Simulation summary

an O vacancy with added 2 H near the interface of amorphous HfO2 on amorphous InGaZn4O7, 1.8 Å into the amorphous HfO2 from interface 1 / HISS (remark: one site in one model; shallow levels aren't counted; the passivant doesn't stay bonded at the defect) / equilibrium charge state over the entire bandgap of amorphous InGaZn4O7: 4 e
an O vacancy near the interface of amorphous Al2O3 on amorphous InGaZn4O7, 1.9 Å into the amorphous Al2O3 from interface 1 / TASK (remark: one site in one model; shallow levels aren't counted; a lower structure may be missing) / equilibrium charge state over the entire bandgap of amorphous InGaZn4O7: 2 e